Crystal, System, Method, Remark, Peak interlayer shear stress out of AbC BaC stacking [MPa]
an antiparallel bilayer of CdI2-type ZnCl2 on PtS2 sliding from AbC AcB to AbC BaC stacking, "sites lettered from the bottom, anions in capitals, strained to a common lattice", LDA, not checked against measurements, 277